Simulation summary

At the evGW0@PBEsol level, Sc3In2GaN6 (P-3m1, #164) shows a theoretical widest band gap in the vicinity of the Fermi level of 1.565 eV and a theoretical energy separation between the highest filled and lowest empty states of 1.565 eV.

At the vdW-DF-cx level, NaAg2Cl3 (I4/mmm) shows a theoretical widest band gap in the vicinity of the Fermi level of 1.291 eV and a theoretical energy separation between the highest filled and lowest empty states of 1.291 eV.

At the r²SCAN50 level, Ba substituting for Cs in Cs2NaFeBr6 (I4/mmm) (1 in 6) (remark: not the ground state; doubtful: the cell's symmetry or starting geometry may have kept it from a lower structure) shows a theoretical widest band gap in the vicinity of the Fermi level of 2.050 eV and a theoretical energy separation between the highest filled and lowest empty states of 0.000 eV.

At the r²SCAN level, Al_Pb in Na2CdPbO4 (P2/m, #10) (1 in 4) shows a theoretical widest band gap in the vicinity of the Fermi level of 1.276 eV and a theoretical energy separation between the highest filled and lowest empty states of 0.000 eV.